{"formula": "clean Mo(100) + 7.6 F/nm²", "case": "recoil ejection of F from the surface, F sitting 0.01 Å below the top atom, 2-fold coordinated to substrate Mo, one run after a 6.058 eV kick straight out along the normal, lateral cell area 0.79 nm², 0 K", "xc": "r²SCAN molecular dynamics", "remark": "the fragment may still share charge with the slab where its flight was stopped", "maximum restoring force on the F atom [eV/Å]": 3.02, "outward z-displacement of F at max. force [Å]": 0.63, "ejection angle from the surface normal as the F clears the surface [degrees]": 6, "tangential kinetic energy of the fluorine atom as it breaks free of the surface [eV]": 0.02, "kinetic energy of the substrate when F clears the surface [eV]": 0.08, "maximum slab-atom displacement d_max as the F clears the surface [Å]": 0.08}
{"formula": "reconstructed amorphous InGaZnO4 with OH, plus 5.2 HF per nm²", "case": "recoil ejection of F from the surface, 1.16 nm² slab at 0 K, F launched at 6.383 eV along the outward normal from 0.69 Å below the top atom, 1 bond to substrate Zn, single run", "xc": "r²SCAN molecular dynamics", "remark": "the fragment may still share charge with the slab where its flight was stopped; a learned potential made the glass", "maximum restoring force on the F atom [eV/Å]": 1.49, "outward z-displacement of F at max. force [Å]": 2.41, "ejection angle from the surface normal as the F clears the surface [degrees]": 22, "tangential kinetic energy of the fluorine atom as it breaks free of the surface [eV]": 0.25, "kinetic energy of the substrate when F clears the surface [eV]": 0.54, "maximum slab-atom displacement d_max as the F clears the surface [Å]": 1.57}